Calculated properties

Compound	Case	Theory	Mean distance from H to 2 Al neighbours (for the defect's H) [Å]
2H-AlN	complex formed by a Zr substitutional on Al and a H interstitial defect (Zr(Al)–H(i)), charge state -1, Cs symmetry	RPBE at r2SCAN's lattice	1.781